DFT results

1. CNH* → NH* + C* reaction on aluminum-terminated θ-CuAl2(001): optB88-vdW//rev-vdW-DF2 (remark: the same calculation in rev-vdW-DF2 missed its lab check) Ea from the adsorbed reactant 0.93 eV
2. the reaction CH3O* → CH3* + O* on Sc/Si-terminated ScSi(010) (axes c < a < b): optB88-vdW//rev-vdW-DF2 (remark: not checked against measurements; the program warned about an electronic state) reaction energy with each species adsorbed separately -0.83 eV
3. clean AlN(10-10), neutral Sc atom on Al's site, 1.23 nm² cell: r²SCAN+rVV10 ⟨d(Sc–host)⟩ for the bonds of Sc in the top atomic layer 2.02 Å, average Sc–host bond length for Sc in the second atomic layer 2.06 Å, mean Sc–host bond length d_avg at a site in the third atomic layer 2.07 Å, mean length of the Sc atom's bonds to the host (in the fourth atomic layer) 2.05 Å, average Sc–host bond length for Sc in the sixth atomic layer 2.04 Å
4. gas-phase dissociation Te(SiMe3)Cl⁺ → TeCl⁺ + SiMe3: ωB97M-V//ωB97X-D3(BJ) (remark: not checked against measurements) dissociation energy at 0 K 3.90 eV
5. free-standing (110) film of 16 cation layers cut from zinc blende (F-43m) AlN, 4.4 x 4.4 x 4.4 Å reference cell for hkl, uncovered surfaces: r²SCAN+rVV10 (remark: not checked against measurements) d_7,8 (cation layers numbered from the surface, mean of both surfaces) 1.542 Å, d_8,9 (cation layers numbered from the surface, mean of both surfaces) 1.543 Å
6. an isolated pair of neutral Sc and Mo atoms, lowest electronic state found, relative to the separate atoms: scalar-relativistic r²SCAN (remark: not checked against measurements) interaction energy at a separation of 0.25 Å 9243.8 eV, interaction energy at a separation of 0.3 Å 6140.0 eV, interaction energy at a separation of 0.35 Å 4181.9 eV, interaction energy at a separation of 0.4 Å 2893.3 eV, interaction energy at a separation of 0.45 Å 2074.6 eV, interaction energy at a separation of 0.5 Å 1528.3 eV
7. non-crystalline In–Ga–Zn oxide with [In]:[Ga]:[Zn] = 10:1:1, O atom (bonded to 4 In at 2.05 to 2.62 Å), defect-free, melt-quenched sample 3: r²SCAN with semicore states (remark: such values missed their lab check; a learned potential made the glass) ¹⁷O quadrupolar coupling constant C_Q 3.87 MHz
8. clean W(110) single-crystal surface, ordered monolayer of the amine C18H39N (R-NH2 → RNH2*, R = octadecyl): rev-vdW-DF2 (remark: this kind of calculation missed its lab check) packing density with the lowest energy per molecule among 3.54, 4.04 and 4.72 3.54 molecules/nm²
9. gaseous HfF4(OH2), name: aquatetrafluorohafnium: B2GP-PLYP-D3(BJ)//ωB97X-D3(BJ) (remark: not checked against measurements) ionisation energy (vertical) 14.24 eV, vertical electron affinity EA_v 0.13 eV, adiabatic electron affinity (AEA) with the anion as a loose complex of fragments 0.11 eV, negative-ion vertical detachment energy (ion made up of loosely held fragments) 2.62 eV
10. gaseous CH3CH2CH3: PBE0-D3(BJ) static dipole moment 0.09 D, HOMO energy -9.11 eV, calculated HOMO/LUMO gap, ΔE(H-L) 9.02 eV, zero-point energy 271.6 kJ mol⁻¹, standard molar entropy at 298 K 268 J/(mol K)
11. amorphous Ga2O3, Ga atom (neighbours O at 1.87, 1.93, 1.94, 1.95 and 1.96 Å; nearest metal Ga at 2.87 Å; 2.9 Å from the defect) at interstitial H (charge 0; as unbonded H; nearest metals Ga at 2.6 Å, Ga at 2.9 Å, Ga at 2.9 Å, Ga at 2.9 Å and Ga at 3.0 Å): LAK on r²SCAN geometries (remark: a learned potential made the glass; the structure isn't a minimum in HSE06; the isotropic part lacks core polarization; this form is never the stable one in HSE06) isotropic hyperfine parameter for ⁶⁹Ga -14.7 MHz, principal value of A(⁶⁹Ga) with the smallest magnitude -14.1 MHz, principal ⁶⁹Ga HFCC (middle in magnitude) -14.8 MHz, largest-magnitude principal value of the ⁶⁹Ga hyperfine tensor -15.2 MHz
12. a 5-layer stack of BN in Ab Bc Cb Ba Ac stacking, sites lettered from the bottom, anions in capitals: optB86b-vdW (remark: not checked against measurements) E_VBM − E_vac (top side) -5.575 eV, vacuum-aligned CBM (top-side vacuum reference) -1.551 eV
13. Ti(CH3C(CH3)O) adsorbed on Si-terminated C54-TiSi2(111): optB88-vdW//rev-vdW-DF2 (remark: the same calculation in rev-vdW-DF2 missed its lab check) formation energy referenced to solid Ti and gas-phase CH4, H2O and H2 0.55 eV
14. TaCl5(ads) on bare monoclinic-phase ZrO2(-111), adsorbed as the whole molecule, 0.75 per square nanometre: HSE06-D3//r²SCAN+rVV10 (remark: not checked against measurements) electronic adsorption energy ΔE_ads, exothermic negative -3.78 eV
15. wurtzite Al0.67Sc0.33N with Mg on 4.17% of the cation sites and Ti on 4.17% of the cation sites, stress-free, one quasi-random Al28Sc16Ti2Mg2N48 cell, single domain: DFT (LDA) (remark: not checked against measurements) e33 3.17 C m⁻², e31 -0.81 C m⁻², e15 -0.23 C m⁻², effective thin-film piezoelectric coefficient e31,f -3.64 C m⁻²
16. pristine (001) facet of monoclinic-phase HfO2, ordered monolayer of the thiol C12H10S (R-SH → RS* + H*, R = biphenyl-4-yl, H* on a surface anion), 2.53 × 10¹⁴ molecules/cm², 2 per cell: optB88-vdW on rev-vdW-DF2 geometries (remark: not checked against measurements; includes a rearrangement of the surface) per-molecule reaction energy ΔEr (from the uncoated surface and gaseous reactant, ΔEr < 0 favorable) -2.49 eV
17. monoclinic Hf0.5Zr0.5O2 (P21/c) alloyed with La and Ta at 6.25% and 6.25% of the metal sites, respectively, relaxed lattice parameters and positions (zero stress), one Hf14Zr14La2Ta2O64 SQS, no configurational averaging: DFT (LDA) (remark: not checked against measurements) ΔE vs. Pca2_1 -24.2 meV per formula unit
18. normal Hf-O bond near the interface of a-HfO2 on a-In3GaZn2O8, 0.8 Å into the amorphous HfO2 from interface 1, total charge 0, reaction: Hf-O + H2 → Hf-H + H-O: r²SCAN + transition-state theory with a kT/h prefactor (remark: one path at one site in one model; not checked against measurements) lg(kf/s⁻¹), ZPE-corrected, at 125 °C 6.9, lg(kf/s⁻¹), ZPE-corrected, at 400 °C 9.6, base-10 logarithm of the reverse rate constant (s⁻¹) including zero-point energy at 125 °C 8.8, base-10 logarithm of the reverse rate constant (s⁻¹) including zero-point energy at 400 °C 10.7
19. abstraction Al(CH3)2Cl(g) + SiH3(g) → Al(CH3)2(g) + SiH3Cl(g): ωB97X-D3(BJ) r(Al–Cl) of the reacting bond in the first reactant 2.11 Å, Mayer bond order of the reacting Al-Cl bond in the first reactant 1.14, Hirshfeld partial charge on the Al atom of the first reactant 0.58 e
20. first transition state in the aqueous cleavage of the Si-O bond of Si(OH)3-OGe(OH)3 (a cluster model of SiGe's oxide) by water, 3 further explicit waters, in pure water, associative path; at this point: Si-O forms: B3LYP-D4/C-PCM Si–O(leaving group) distance 1.635 Å, magnitude of the imaginary frequency ν‡ 145 cm-1, bond-forming Si–O distance 2.261 Å, entering group–reaction centre–leaving group angle 84 deg
21. clean Cu(100) single-crystal surface, ordered monolayer of the phosphonic acid C6H7O3P (R-PO(OH)2 → RPO3* + H2, R = phenyl), 3.94 × 10¹⁴ molecules/cm², 2 per cell: rev-vdW-DF2 (remark: this kind of calculation missed its lab check; such changes were mostly too negative) ΔWF upon coating -0.25 eV
22. gas-phase DI channel e⁻ + CFI → 2e⁻ + CF⁺ + I: r²SCAN-D4//ωB97X-D3(BJ) 0 K thermochemical limit for the reaction 11.55 eV
23. amorphous In-Ga-Zn oxide (In:Ga:Zn = 1:1:2), In atom (neighbours O at 2.06, 2.12, 2.13, 2.13 and 2.27 Å; nearest metal Zn at 2.90 Å), defect-free, quenched sample 2: LAK ΔSCF on r²SCAN geometries (remark: not checked against measurements; a learned potential made the glass) In 3d core-level binding energy shift relative to the In average in the defect-free film -0.23 eV
24. fcc nickel, substitutional Cr: RPBE (remark: this method missed its lab check) change in defect formation energy at -1.5% volumetric strain under hydrostatic deformation 18 meV, change in defect formation energy at +1.5% volumetric strain under hydrostatic deformation -19 meV, ΔEf at -2% biaxial strain in the (111) plane 34 meV, ΔEf at +2% biaxial strain in the (111) plane -37 meV, ΔEf at -1% strain under uniaxial stress along [100] 3 meV, ΔEf at +1% strain under uniaxial stress along [100] -4 meV
25. isolated Ru atom dissolved in a-SiOC (9% C, no H), q = 0, cell-to-cell mean: DFT (r2SCAN) (remark: the glass is a bond-switching model; an electronic state is unsure; a saddle is unconfirmed) Ru Bader charge, transition-state configuration of migration 0.24 e, total spin magnetic moment at the top of the migration barrier 1.3 Bohr magnetons, shortest interatomic distance to Ru at the migration transition state 2.11 Å, network deformation energy of the glass in the activated state of the diffusion hop 2.25 eV
26. amorphous In2O3 (a-In2O3), In atom (bonded to 5 O; 2.80 Å from the defect) at interstitial H (charge -1; as H on metal; nearest metals In at 1.9 Å, In at 2.0 Å, In at 2.8 Å, In at 2.8 Å and In at 3.1 Å): LAK on r²SCAN geometries (remark: such values missed their lab check, which had only other elements; a learned potential made the glass; usually not the lowest form at this charge; includes a lasting rearrangement of the glass) QCC C_Q for In-115 334 MHz
27. the reactant complex of the gas-phase ligand exchange Si(CH3)3(N(CH3)2) + BH3 → SiH(CH3)3 + BH2N(CH3)2, singlet: PW6B95-D3(BJ)//ωB97X-D3(BJ) (remark: not checked against measurements) enthalpy minus the summed enthalpies of the isolated reactants, all at 298 K -141.3 kJ mol⁻¹
28. W(CO)6 on Si(100)-(2×1) where every dimer carries one OH on one atom and one H on the other, the OH always on the same side of the row, adsorbed as the whole molecule, 0.85 per square nanometre: rev-vdW-DF2//r²SCAN+rVV10 (remark: not checked against measurements) electronic adsorption energy ΔE_ads, exothermic negative -0.40 eV
29. non-crystalline In–Ga–Zn oxide with [In]:[Ga]:[Zn] = 1:2:1, O atom (neighbours Ga at 1.85 Å (which has 4 O), Ga at 1.86 Å (4 O), Ga at 2.01 Å (6 O)), quenched sample no. 3, free of defects, convolved with a 1 eV broadening function, energies calibrated on the observed peak of ZnO: r²SCAN with a full core hole (remark: not checked against measurements; a learned potential made the glass) O K-edge XAS peak cross-section (1st of 2 peaks) 1.32 Mb, σ_peak (O K-edge, 2nd of 2 peaks) 0.60 Mb
30. an As dangling bond (backed by three Ga) near the interface of HfO2 on GaAs(110), 1.1 Å into the GaAs from interface 2, the lower (110) face of GaAs against HfO2, Fermi level at the VBM of GaAs, against H2 molecules: DFT (r2SCAN) (remark: one site in one model; not checked against measurements) E_form(q = +1) with respect to the H-passivated site 1.53 eV, E_form(q = 0) with respect to the H-passivated site 0.66 eV, E_form(q = -1) with respect to the H-passivated site 0.59 eV
31. first-formed intermediate in the aqueous reaction of HF2⁻ with the SiO2 model cluster Si(OSiH3)2(OH)-OSiH3 that breaks the silicon–oxygen bond, 3 further explicit waters, etchant at 1 mol/L, associative path; at this point: adduct: ωB97M-V/SMD//B3LYP-D4 bond order (Wiberg) of the Si–O linkage to the departing fragment 0.54, IAO partial charge of the central Si 1.89 e, IAO partial charge of the leaving oxygen atom -1.00 e, Si–F Wiberg index for the newly created bond 0.45
32. 4H-SiC (P63mc) doped with nitrogen to 1.0×10²¹ cm⁻³ (2.08% of the carbon sites), r2SCAN cell dimensions of the dopant-free crystal, periodic neutral dopants, k site 4-fold coordinated by Si, local point group 3m, spin-orbit effects excluded: TASK on r²SCAN geometries (remark: not checked against measurements; another form is close in energy, and other methods may prefer it) host-core-aligned shift of the valence band maximum (VBM) with doping -0.047 eV, valence-band-edge spectral weight after doping 98 %, nitrogen character of the valence band edge 0.6 %, CBM energy of the doped crystal relative to the pristine CBM, after alignment at the host cores -0.100 eV, spectral weight retained by the conduction band edge 99 %, proportion of the CBM wavefunction residing on N 1.9 %